Calculated properties

* SnSiO4 in Cmmm, (010) surface, 12.9 Å film: PBE+D3 ionization energy 7.29 eV
* MgAg3 in I4/mmm: PBEsol density of states within about 0.2 eV of the Fermi level 0.285 states/eV per atom, mean Fermi velocity 12.84 10⁵ m/s
* NaScSi2O6 pyroxene (001), film thickness 7.7 Å: PBEsol calculated band gap 1.92 eV
* orthorhombic tridymite (silica) in C222_1, (110) face, film thickness 13.1 Å: HSE06@PBE calculated band gap 3.59 eV; vs experiment: bulk SiO2 (hexagonal, P3121): band gap = 8.9 eV (direct)
* Co2ZrSi2 (100) in I4/mmm, film thickness 7.4 Å: PBEsol density of states within about 0.2 eV of the Fermi level 1.013 states/eV per atom
* Cu4Al3 in R-3m: EAM (force field) bulk modulus 84 GPa
* L10 NiPt (110) in P4/mmm, film thickness 11.5 Å: PBE work function 5.28 eV
* ScAg2, slab cut parallel to the (001) plane, approximately 14 Å thick: r2SCAN density of states within about 0.2 eV of the Fermi level 0.688 states/eV per atom
* Cd6S5Te in P3m1, neutral Cd vacancy (site 3 of 6), 36-atom cell, from the pure elements: PBE (remark: doubtful: it includes the strain energy of another functional's geometry) formation energy 3.46 eV
* SnPbS2 (110) in P4/mmm, film thickness 8.8 Å: HSE06 ionization energy 3.89 eV
* ordered Al0.75In0.25 in I4/mmm: PBEsol density 4.363 g/cm³, mean distance from In to its 12 nearest neighbours 2.977 Å, mean distance from Al to its 12 nearest neighbours 2.977 Å
* Hf2TiSe6 in C2/m: rev-vdW-DF2 formation energy -1.27 eV/atom
* Ba2SrSi6 in C2/m: LDA density of states within about 0.2 eV of the Fermi level 0.289 states/eV per atom
* Ti2HfCN2 in Imm2: PBEsol lattice constant a 3.080 Å, lattice constant b 4.337 Å, lattice constant c 9.247 Å, density 8.448 g/cm³, mean distance to the nearest neighbour 2.134 Å, shortest distance between two atoms 2.109 Å
* SrCaPb2O6 in I-42m: HSE06@PBE calculated band gap 0.87 eV
* wurtzite tin carbide (11-20) in P6_3mc, d_slab = 7.1 Å, hydrogen termination: PBEsol electron affinity 2.09 eV